First-principles data

With r2SCAN+rVV10, we obtain for a C atom (in C4H10Al; bonded to 2 H, C and Al; one of 2 alike) of the adsorbed product of the step AlEt3 → AlEt2* + Et* on clean TiN(100) surface (adsorbed at an areal density of 0.86/nm²) (remark: the product may have lower forms) a length of the shortest carbon–hydrogen bond of 1.10 Å, a C-H bond length (max) of 1.11 Å, a bond distance R(C–C) of 1.54 Å, a C–Al bond length of 2.01 Å and a height along the surface normal, measured from the adsorbate-free slab's topmost heavy atom of 2.7 Å.
With HSE06, we obtain for the Ti-Zr pair (Ti_{Al}–Zr_{Al}) in wurtzite aluminium nitride (energetically preferred configuration in each charge state) (remark: not checked against measurements) a lowest eigenvalue of the elastic dipole tensor in charge state 0 (positive for lattice expansion) of 5.3 eV, a middle principal value of the elastic dipole tensor Pij at q = 0 (positive = expands the crystal) of 23.5 eV and a largest principal value of the elastic dipole tensor in charge state 0 (positive for lattice expansion) of 23.9 eV.